Calculated properties

## monoclinic ordered Cu2ZrTe2.5S0.5 (space group #8), biaxially strained by +1.5% in the (001) plane
r2SCAN meta-GGA results
ΔE vs. the undeformed cell: 3.070 meV per atom
average in-plane stress (tensile positive): 1.401 GPa

## monoclinic PdPt4 (space group #12), uniaxially strained by +1% along [010]
EAM (force field) results
ΔE vs. the undeformed cell: 0.857 meV per atom
longitudinal stress in uniaxial tension (+) or compression (−): 1.802 GPa

## orthorhombic ordered Mg0.25Zn0.75O (space group #26), applied [010]–[001] shear of +1.5%
PET-MAD-S 1.6 (machine-learned potential) results
ΔE vs. the undeformed cell: 0.311 meV per atom
τ_shear: 0.587 GPa

## monoclinic MgHg2S3 (space group #9), +2.4% strain along [010], no Poisson relaxation
DFT (PBEsol) results
ΔE vs. the undeformed cell: 3.614 meV per atom
longitudinal stress in uniaxial tension (+) or compression (−): 2.028 GPa